| Formula | Symmetry | System | Method | Remark | Result |
|---|---|---|---|---|---|
| NbN | P-6m2 | interstitial O, most stable site, O next to 3 Nb and 6 N, O taken from O2 gas | PBEsol on rescaled r²SCAN geometries | not checked against measurements | solution energy (without zero-point energy) 0.38 eV; solution energy (with zero-point energy from r2SCAN) 0.46 eV |
| polar orthorhombic (Pca21) ZrO2 with Lu on 6.25% of the cation sites and compensating vacancies on 1.56% of the O sites | - | uniform switching through the tetragonal structure, (111) film, ε_biax = +2%, one quasirandom Zr30Lu2O63 cell | DFT-LDA | the same calculation in r2SCAN+rVV10 missed its lab check; the tetragonal structure is distorted; real films switch at far lower fields | intrinsic coercive field from the path's steepest slope (forward) 6.1 MV/cm; intrinsic coercive field from the path's steepest slope (backward) 5.8 MV/cm |
| amorphous Ga-Zn oxide (Ga:Zn = 5:1) | - | O atom (of a hydroxyl; neighbours Ga at 1.84 Å (which has 4 O), Ga at 1.95 Å (5 O); H at 0.977 Å; 0.98 Å from the defect) at interstitial H (charge +1; as a hydroxyl; nearest metals Ga at 2.4 Å, Ga at 2.4 Å, Ga at 2.8 Å, Zn at 2.9 Å and Ga at 3.0 Å), 1 eV broadening, energy scale calibrated to ZnO's measured peak | r²SCAN with half a core hole | not checked against measurements; a learned potential made the glass | peak cross-section of the O K-edge absorption (1st of 3 peaks) 1.28 Mb; peak cross-section of the O K-edge absorption (2nd of 3 peaks) 1.05 Mb; peak cross-section of the O K-edge absorption (3rd of 3 peaks) 0.46 Mb |
| monolayer AlSe (GaSe type) on monolayer SnS2, antiparallel-stacked, AbC AccA | - | stacking written from the bottom layer up, anion sites capitalized, lattice mismatch fully accommodated by strain | rev-vdW-DF2 with spin-orbit coupling | not checked against measurements | valence band maximum relative to the vacuum above (at 0.31 of the way from Γ to K) -5.991 eV; share of the valence band maximum on layer 1 from the bottom 10 %; share of the valence band maximum on layer 2 from the bottom 90 %; conduction band minimum relative to the vacuum above (at M) -5.337 eV; share of the conduction band minimum on layer 1 from the bottom 97 %; share of the conduction band minimum on layer 2 from the bottom 3 % |
| OH-terminated α-cristobalite SiO2(101) with 4.9 single Si-OH groups per nm² | - | band of the antisymmetric deformation of CH3 bonded to C (mixed with the scissor of CH2 bonded to C and N; 4 modes per cell) at the reacting site after the step O-SiMe3* + SiH2(NEt2)2 → O-SiH2(NEt2)* + SiMe3(NEt2) (earlier: SiMe3(NMe2) binds at O-H and loses NMe2 as HNMe2), lateral cell size 1.6 nm² | r²SCAN+rVV10 | such values missed their lab check in r2SCAN+rVV10; the product may have lower forms | harmonic wavenumber (intensity-weighted mean) 1488 cm-1; harmonic wavenumber with D in place of H 1069 cm-1 |
| AlNb3 | Pm-3n, No. 223 | unsupported (100) film with a thickness of 1.24 nm, made, transport at 300 K along the in-plane <100> axis of higher resistivity, slab of 9 atomic layers ending in Al/Nb planes on both sides | DFT (r2SCAN) | not checked against measurements; magnetic here, unlike the bulk, perhaps spuriously; functionals differ widely on its moments | ballistic conductance per width (Fermi level shifted by -0.2 eV) 7.65 G₀/nm; ballistic conductance per width (Fermi level shifted by -0.1 eV) 8.62 G₀/nm; ballistic conductance per width (Fermi level shifted by +0.1 eV) 7.93 G₀/nm; ballistic conductance per width (Fermi level shifted by +0.2 eV) 8.43 G₀/nm |
| rutile GeO2 | P42/mnm | Al on Ge's site next to a vacancy of O, charge 0, spin 1/2, about C2v symmetry, nucleus: O with 3 Ge at 1.88 to 1.90 Å, 1.9 Å from the atom with the most spin, mean of 4 alike | PBEsol on HSE06 geometries | this charge is never the stable one | isotropic ¹⁷O hyperfine coupling a -47.0 MHz; axial ¹⁷O hyperfine coupling b (A∥ = a + 2b) -4.51 MHz; quadrupole coupling eQVzz/h of ¹⁷O 7.79 MHz; net spin on the atom (in its Voronoi cell) 0.037 electrons |
| outward diffusion of O at the Pd(111) surface | - | the most weakly bound atom of an adsorbed layer of 15.1 O atoms/nm² (9 per cell), with the others left on the surface, from its most stable site up to 2.15 Å deep to that on the surface | r²SCAN+rVV10 on rescaled rev-vdW-DF2 geometries | not checked against measurements; a host atom moved far off its site; metastable, as a structure with a displaced host atom lies over 1 eV lower; the highest saddle may be that of a move along the surface; the saddle leads to a state with a displaced host atom; not the effective barrier, as the route passes a lower minimum that would trap the atom | energy of the saddle point relative to the starting site (without zero-point energy) 1.77 eV |
| In-Zn-O in the amorphous phase (In:Zn at. ratio 1:2) | - | O atom (neighbours In at 2.09 Å (which has 5 O), In at 2.22 Å (6 O), In at 2.29 Å (6 O), In at 2.31 Å (6 O)), melt-quench model no. 6, without defects | DFT (r2SCAN) | not checked against measurements; a learned potential made the glass | initial-state O 1s binding-energy shift (relative to its element's mean in the defect-free film) -0.09 eV |
| O4SiZr | I41/amd, No. 141 | nitrogen-lanthanum pair (N_O–La_Zr), charge 0, spin 1, about Cs symmetry, nucleus: Zr with 7 O at 2.05 to 2.30 Å and 1 N at 2.29 Å, 2.29 Å from the atom with the most spin | r²SCAN on HSE06 geometries | the ground state is unsure | quadrupole coupling eQVzz/h of ⁹¹Zr -20.5 MHz; net spin on the atom (in its Voronoi cell) -0.022 electrons |
| Rh(hfac)(CO)2* → Rh(hfac)(CO)* + CO* on Rh(211) + 10.1 H/nm² | - | 1.78 nm² cell, hfac: hexafluoroacetylacetonate | RPBE//rev-vdW-DF2 | the reactant is unbound in this method, so this means little | activation barrier from the adsorbed reactant 0.04 eV |
| MgO | Fm-3m, No. 225 | substitutional vanadium on the magnesium site, charge +1, spin 1, about D4h symmetry, nucleus: Mg with 6 O at 2.08 to 2.13 Å, 3.0 Å from the atom with the most spin, mean of 8 alike | PBEsol on HSE06 geometries | the isotropic part lacks core polarization | isotropic ²⁵Mg hyperfine coupling a -0.73 MHz; axial ²⁵Mg hyperfine coupling b (A∥ = a + 2b) -0.18 MHz |
| an In vacancy near the interface of pseudomorphic In0.5Ga0.5As on InP(001) | - | 5.1 Å into the In0.5Ga0.5As from interface 1, at a site bonded to 4 As | HISS | one site in one model; the same calculation in HSE06 missed its lab check | transition level above valence band of In0.5Ga0.5As (-2/-3) 0.80 eV |
| Ti substituting for Co at the Σ3 (112)[1-10] symmetric tilt boundary in fluorite CoSi2 | - | Γ = 1/1.04 atoms/nm² | DFT (PBEsol) | not checked against measurements | segregation energy from its most stable form, off the lattice sites beside an empty Co site, in bulk CoSi2 (negative if bound) (most stable site) -0.52 eV |
| hydrogen-terminated silicon (100)-(2×1) with one hydrogen atom at each end of every dimer | - | band of the antisymmetric Si-C stretch of CH3 bonded to Si (mixed with the rock of CH3 bonded to Si; one mode per cell) at the reacting site after the step Si-H* + SiMe3Cl → Si-SiMe3* + HCl, lateral cell size 1.2 nm² | rev-vdW-DF2 | not checked against measurements; the product may have lower forms | infrared intensity (per cell, field normal to the surface) 0.0 km/mol |
| wurtzite GaN | - | vacancy-beryllium pair (V_Ga–Be_Ga), charge -2, spin 1, about C1 symmetry, nucleus: Ga with 4 N at 1.93 to 1.97 Å, 1.93 Å from the atom with the most spin | DD-PBE0 on HSE06 geometries | the isotropic part lacks core polarization | isotropic ⁶⁹Ga hyperfine coupling a -55.8 MHz; axial ⁶⁹Ga hyperfine coupling b (A∥ = a + 2b) 2.06 MHz |
| Si DB with two Si and one O nearest neighbours near the interface of Si(001)/SiO2/HfO2:Al | - | 0.4 Å into the Si from interface 4, the lower (001) face of Si against SiO2, total charge 0, reaction: Si• + H2 → Si-H + H | RPBE | one path at one site in one model; the released atom ends up bonded, not free; an end point may not be fully relaxed; the same calculation in HSE06 missed its lab check | energy of the final state relative to the neutral dangling bond alone and H2 in the gas 0.39 eV |
| In-Ga-O in the amorphous phase (In:Ga at. ratio 2:1) | - | Ga atom (bonded to 5 O; 3.83 Å from the defect) (the higher in coupling of 2 such) at interstitial H (charge -1; as H on metal; nearest metals Ga at 1.8 Å, In at 1.9 Å, Ga at 2.5 Å, Ga at 2.9 Å and Ga at 3.1 Å) | LAK on r²SCAN geometries | such values missed their lab check; a learned potential made the glass; usually not the lowest form at this charge | quadrupole coupling C_Q of ⁷¹Ga 20.6 MHz |
| cleavage of CH2CCHCCH2* into CH2CCHCCH* and H* on Al/Cu-terminated η2-CuAl(001) (setting with b shortest and a longest) | - | - | RPBE//rev-vdW-DF2 | - | activation barrier from the adsorbed reactant 1.55 eV |
| the aqueous oxidation of the Si-Si bond of SiH2(SiH3)-SiH3 (a cluster model of silicon) by HO2⁻ | - | 1 further explicit water, etchant at 1 mol/L, multistep oxidation | DLPNO-CCSD(T)/CBS//B3LYP-D4 plus ωB97M-V/SMD solvation | this method missed its lab check; the change with temperature is unreliable; with so few waters the barrier may be far off | log10 of the Eyring rate per bond in s⁻¹ (80 °C, 1 mol/L of etchant) 6.9 |
| amorphous phase of In-Ga-Zn-O with 10:1:1 cation stoichiometry | - | O atom (neighbours In at 2.09 Å (which has 5 O), In at 2.18 Å (5 O), In at 2.25 Å (5 O), In at 2.35 Å (5 O); 2.8 Å from the defect) at interstitial H (charge -1; as H on metal; nearest metals In at 1.9 Å, In at 2.2 Å, Ga at 2.9 Å, Zn at 2.9 Å and In at 3.1 Å) | LAK on r²SCAN geometries | such values missed their lab check; a learned potential made the glass; usually not the lowest form at this charge | quadrupole coupling C_Q of ¹⁷O 1.99 MHz; field-gradient asymmetry η 0.73 |
| the reactant complex of the gas-phase protolysis WOCl4 + CH3SH → WO(CH3S)Cl3 + HCl | - | singlet | ωB97X-D3(BJ) | - | H-Cl distance (bond that the reaction forms) 2.97 Å; H-Cl Mayer bond order (bond that the reaction forms) 0.00 |
| Si3Ge (P-4m2) with As on 1.04% of the Si sites (3.8×10²⁰ cm⁻³) | - | ordered alloy, periodic array of neutral dopants, site beside 2 Si and 2 Ge, at the undoped r2SCAN lattice, site symmetry mm2, no spin-orbit coupling | TASK on r²SCAN geometries | the same calculation in HSE06 missed its lab check; another form is close in energy, and other methods may prefer it; the sampled k-points may miss some valleys | optical effective mass (undoped host with as many electrons in jellium) 0.431 m_e; unscreened plasma energy (undoped host with as many electrons in jellium) 1.10 eV |
| antipolar orthorhombic (Pbca) Hf0.5Zr0.5O2 doped with 3.12 cat.% Ba, charge-compensated by oxygen vacancies on 1.56% of the O sites | - | film constrained in plane to the (001) net of the polar phase, biaxially strained by -3%, own lowest-energy orientation, alloy modeled by one Zr16Hf15BaO63 SQS | r²SCAN+rVV10 | - | effective coordination number of Ba 7.1; mean bond length of Ba 2.614 Å; effective coordination number of Hf 6.7; mean bond length of Hf 2.122 Å; effective coordination number of Zr 6.7; mean bond length of Zr 2.140 Å |
| the reaction CH3CH2I* → C2H5* + I* on Pt(111) | - | - | optB88-vdW//rev-vdW-DF2 | the same calculation in rev-vdW-DF2 missed its lab check; further bonds break past the saddle | activation barrier from the adsorbed reactant 0.29 eV; energy of the transition state relative to the gas-phase reactant -0.90 eV |
| Y | P63/mmc | cleavage on the (10-11) plane, cut between atomic planes 2.32 Å apart | r²SCAN+rVV10 on r²SCAN geometries | not checked against measurements | relaxed work of separation (both faces together, in the 1×1 cell) 2.33 J/m²; rigid work of separation (both faces together, unrelaxed) 2.40 J/m²; peak traction (in rigid separation, estimated at r2SCAN's peak opening) 9.23 GPa |
| W(110) (clean surface) | - | surface W atom (bonded to 10 W, and to Al of the adsorbate; level with the adsorbate-free surface's top heavy atom; one of 2 alike) beside the adsorbed product of the step AlMe2(OiPr) → AlMe(OiPr)* + Me*, adsorbate coverage of 0.88 per nm² | PBEsol ΔSCF on r²SCAN+rVV10 geometries | its lab check passed, but had no case like this; the product may have lower forms | core-level W 4f7/2 binding energy (from the Fermi level, calibrated to one measured line) 30.99 eV; core-level W 4f7/2 binding-energy shift (relative to the substrate's own line) -0.40 eV |
| transition state of the gas-phase protolysis Ru(C2H5)Cp(CO)2 + PH3 → Ru(PH2)Cp(CO)2 + C2H6 | - | reaction path with 2S+1 = 1 | ωB97X-D3(BJ) | - | Ru-C distance (breaking bond) 2.20 Å; Ru-C Mayer bond order (breaking bond) 0.73; H-P distance (breaking bond) 1.81 Å; H-P Mayer bond order (breaking bond) 0.37; Ru-P distance (forming bond) 2.45 Å; Ru-P Mayer bond order (forming bond) 0.70 |
| third transition state in the aqueous cleavage of the Ge-Ge bond of GeH2(GeH3)-GeH3 (a cluster model of germanium) by F⁻ | - | 6 further explicit waters, etchant at 1 mol/L, direct path with no adduct; at this point: H transfer | B3LYP-D4/C-PCM | - | Ge-Ge distance (bond to the leaving group) 4.240 Å; magnitude of the imaginary frequency 1363 cm-1 |
| Al3Ni2 | P-3m1, No. 164 | copper diffusing by the vacancy mechanism, Ni-site substitutional–vacancy pair, vacancy also on the Ni site | RPBE on r²SCAN geometries | the same calculation in r2SCAN missed its lab check | activation energy of diffusion at a fixed vacancy concentration 2.50 eV |
| ligand exchange between [Ge(OH)5]⁻ and C6H6O yielding [Ge(C6H5O)(OH)4]⁻ and H2O in aqueous solution | - | ligand, in any protonation state: phenolate | DLPNO-CCSD(T)/CBS//B3LYP-D4 plus ωB97M-V/SMD solvation with no outer waters | not checked against measurements, and ωB97M-V/SMD's mean absolute error on binding constants is 9.3 log units | log10 of the equilibrium constant at 25 °C 0.2 |
| solid C10H24Cl2GeN6 (SMILES CN(C)C(=[N][Ge]([Cl])([Cl])[N]=C(N(C)C)N(C)C)N(C)C) | - | molecular solid, P21/c, 4 f.u. per primitive cell | rev-vdW-DF2 | this method missed its lab check on differences between like compounds | change in zero-point energy on sublimation -4.3 kJ/mol |